{"compound": "In4AsP3", "space_group": "P-43m", "system": "W(i) center, an ordered alloy", "method": "HSE", "remark": "a lower state may be missing; this method missed its lab check on levels", "zero-phonon transition energy for hole capture by the q = +1 defect [eV]": 0.76, "lattice relaxation energy for hole capture by the +1 charge state [eV]": 0.25, "mean phonon energy of the q → q + 1 hole-capture transition with q = +1 [meV]": 28, "Huang–Rhys factor S (lower bound, hole capture, q = +1)": 8.9, "classical hole capture barrier (q = +1) [eV]": 0.26, "peak photon energy emitted if hole capture by the +1 charge state is radiative [eV]": 0.51}
{"compound": "IGZO", "space_group": "P2/m", "system": "Al(Zn)-Va(O), with its cations ordered, on the O site with 3 In + 1 Zn neighbours at a mean 2.12 Å, net spin 0 μB at charge +3 and 1 μB at charge +2", "method": "r²SCAN", "remark": "one charge is never the lowest (negative U); the pair isn't bound at some charges; such energies were too low in their lab check", "vertical photoionisation energy for electron release from charge state +2 [eV]": 1.18, "vertical emission energy for radiative hole capture at charge state +2 [eV]": 0.61}
{"compound": "a free-standing (001) film of 2 cation layers cut from polar orthorhombic (Pca21) HfO2", "system": "polar axis c, with 1 × (OH⁻ added on the positive face and H⁺ added on the negative face) per 26 Å² cell", "method": "r2SCAN on r2SCAN+rVV10 geometries", "remark": "not checked against measurements; rough, as the bare film leaves this phase", "reaction energy ΔE per +/− charge pair deposited on the surfaces of the adsorbate-free slab, with H2O as reactant (negative if downhill) [eV]": -0.661}
{"compound": "gas-phase reaction Ta(NtBu)(NEt2)3 → Ta(NtBu)H(NEt2)2 + EtN=CHMe", "method": "PBE0-D3(BJ)", "remark": "not checked against measurements", "ΔH^‡(298 K), single step [kJ mol⁻¹]": 174.1, "single-step entropy of the transition state relative to the reactants at 298 K and 1 bar [J/(mol K)]": -21}
{"compound": "O vacancy near the interface of orthorhombic Hf0.5Zr0.5O2(100) on amorphous SiO2", "system": "5.0 Å into the amorphous SiO2 from interface 1, total charge 0, reaction: Si-Si + a free H atom → Si• + H-Si, or a bridge of H", "method": "RPBE", "remark": "one path at one site in one model; may include a change elsewhere in the stack; not checked against measurements", "reverse activation energy [eV]": 1.52}
{"compound": "H interstitial in 1:2:1 (In:Ga:Zn) amorphous In-Ga-Zn oxide", "system": "mean over samples", "method": "HISS", "remark": "a learned potential made the glass; not checked against measurements", "Ec − E(+1/-1) between the ground-state sites of the two charge states (q = -1: hydride only) [eV]": -0.28, "EC − ε(+1/-1) with each charge state at its lowest-energy site [eV]": -0.13}
{"compound": "silicon", "system": "Ge(Si)-N(i), charge +1, atom: N with 3 Si at 1.70 to 1.78 Å, part of the defect", "method": "PBEsol ΔSCF on r2SCAN geometries", "remark": "such values missed their lab check; one k-point can split like atoms by about 0.3 eV", "N 1s binding energy minus that of nitrogen substituting for silicon in charge state -1 [eV]": 0.50}
{"compound": "gas-phase ion-pair dissociation e⁻ + BHBr → BH⁺ + Br⁻ + e⁻", "method": "CCSD(T)//ωB97X-D3(BJ)", "remark": "not checked against measurements", "thermodynamic threshold energy at 0 K [eV]": 10.01}
{"compound": "amorphous In-Ga-Zn oxide (In:Ga:Zn = 3:1:1)", "system": "Ga atom (with a share of the trapped electrons; neighbours O at 1.87, 1.94 and 2.11 Å; nearest metal Zn at 2.33 Å; 1.09 Å from the defect) at an O vacancy holding one H (charge -1; as H on metal; the missing O was bonded to 2 In and 1 Zn; nearest metals Ga at 1.1 Å, Zn at 1.8 Å, Zn at 2.0 Å, In at 3.3 Å and Zn at 3.4 Å)", "method": "HSE06 ΔSCF on r2SCAN geometries", "remark": "not checked against measurements; a learned potential made the glass; it may ionize in a larger cell; metals trap two of the electrons, and in HSE06 such forms are almost never as stable as charge +1; without the cell's charged background, about 0.2 eV higher per unit of positive charge", "Ga 2p XPS binding energy shift vs. the mean over Ga atoms in the defect-free film [eV]": -0.35}
{"compound": "gaseous TaH2F2", "system": "name: difluorodihydridotantalum", "method": "ωB97M-V//ωB97X-D3(BJ)", "remark": "a ground state's spin is unsure", "anion energy change on optimisation from the neutral molecule's geometry [eV]": -0.38}
{"compound": "polar orthorhombic (Pca21) Hf0.5Zr0.5O2 with Ge on 3.12% of the cation sites and Ti on 3.12% of the cation sites", "system": "stress-free, one quasi-random Hf15Zr15GeTiO64 cell, single domain, axis 1 the long one and 3 along the polarization as counted from fluorite", "method": "r²SCAN", "remark": "not checked against measurements", "elastic tensor component C11 [GPa]": 287, "elastic tensor component C22 [GPa]": 380, "elastic tensor component C33 [GPa]": 384, "elastic tensor component C23 [GPa]": 122, "elastic tensor component C13 [GPa]": 78, "elastic tensor component C12 [GPa]": 105}
{"compound": "Cu2O(100) surface bearing 5.6 bridging OH groups per nm², representing the native oxide of copper", "system": "tricarbonyl(trimethylenemethane)ruthenium adsorbed on a full inhibitor layer of bis(dimethylamino)dimethylsilane (bound by SiMe2(NMe2)2 + H* → SiC4H12N* + C2H7N; 1.4 per nm²), less one molecule per cell,, 1.43 nm² cell", "method": "rev-vdW-DF2//r2SCAN+rVV10", "remark": "not checked against measurements", "adsorption energy of the intact molecule, negative when bound [eV]": -0.57}
{"compound": "decomposition of *P2 to 2 *P over IrSi(011) with Si termination (axis convention b < a < c)", "method": "harmonic transition-state theory on optB88-vdW//rev-vdW-DF2", "remark": "the same calculation in rev-vdW-DF2 missed its lab check on barriers", "log10 of the forward rate coefficient in s⁻¹ at 200 °C": 3.4, "log10 of the forward rate coefficient in s⁻¹ at 300 °C": 5.0, "log10 of the forward rate coefficient in s⁻¹ at 400 °C": 6.2, "log10 kb (s⁻¹ per site, unit coverages) at 300 °C": 11.1}
{"compound": "amorphous InGaZnO_x (In/Ga/Zn molar ratio 1/3/2)", "system": "O atom (bonded to 1 In, 1 Ga and 1 Zn; 3.56 Å from the defect) at an O vacancy holding one H (charge +1; as H on metal; the missing O was bonded to 2 Ga and 1 Zn; nearest metals Ga at 2.0 Å, Ga at 2.0 Å, Zn at 2.9 Å, Ga at 3.2 Å and Ga at 3.3 Å)", "method": "LAK on r2SCAN geometries", "remark": "such values missed their lab check; a learned potential made the glass", "NQCC C_Q for ¹⁷O [MHz]": 4.43}
{"compound": "SiO2 on strain-relaxed Si0.5Ge0.5(001)", "system": "O atom (bonded to 2 Si at 1.59 to 1.66 Å with an angle of 134°; 3.4 Å from the defect's centre; 1.5 Å into the amorphous SiO2 from the interface) at a Ge dangling bond (backed by two Si and one Ge) (charge -1; 0.3 Å into the Si0.5Ge0.5 from the interface) in a stack", "method": "HSE06 ΔSCF", "remark": "atoms' shifts narrowly missed their lab check; one small model of the interface; the alloy is an ordered stand-in", "O 1s BE shift (reference: mean peak position inside the amorphous SiO2, defect absent) [eV]": -1.57}
{"compound": "NO* adlayer on Ni–Si-terminated NiSi(010) (cell axes b < a < c)", "system": "1.16 nm² cell", "method": "rev-vdW-DF2", "Φ at 5.2 adsorbates per nm² [eV]": 5.66, "mean net charge per adsorbate from Bader analysis, coverage 5.2 per nm² [e]": -1.60, "Φ at 6.9 adsorbates per nm² [eV]": 5.42, "mean net charge per adsorbate from Bader analysis, coverage 6.9 per nm² [e]": -1.23}